Simulation summary

r²SCAN+U gives Ni3Mo2O8(SeO3) (P-1, triclinic) an electron m* at 19° relative to [1−1−1] of 6.7 m_e, an electron m* at 11° relative to [1−11] of 8.3 m_e and an electron m* at 16° relative to [110] of 25 m_e.
r²SCAN+U predicts that Rb3Li2VF9 (C2/m) has an effective mass of electrons along the crystallographic b axis of 31 m_e.
DFT-r2SCAN gives Rb3Tl3SnO8 (R-3m, rhombohedral) a m_e* in the ab plane of 0.30 m_e and an electron effective mass along c of 0.45 m_e.
r²SCAN+U gives CeIn2GaI6 (R3, rhombohedral) a m_e* in the ab plane of 37 m_e and an electron effective mass along c of 34 m_e.